DFT results

With HSE06, we obtain for Si on C's site near the interface of SiO2 on 4H-SiC(11-20) (6.8 Å into the 4H-SiC from interface 1, at a site bonded to 4 Si) (remark: one site in one model; shallow levels aren't counted) a trap charge state in equilibrium with EF at Ev of 4H-SiC of 1 e and a stable charge q for a Fermi energy at the 4H-SiC conduction-band edge of 0.00 e.
With r2SCAN, we obtain for interstitial H near the interface of Al2O3 on 4H-SiC(0001) (5.1 Å into the 4H-SiC from interface 2, the C face, (000-1), of 4H-SiC against Al2O3, bonded to 1 C + 1 Si at charge +1, bonded to 3 Si at charge -1) (remark: one site in one model; shallow levels aren't counted) a trap charge state in equilibrium with EF at Ev of 4H-SiC of 1 e and a stable charge q for a Fermi energy at the 4H-SiC conduction-band edge of -1 e.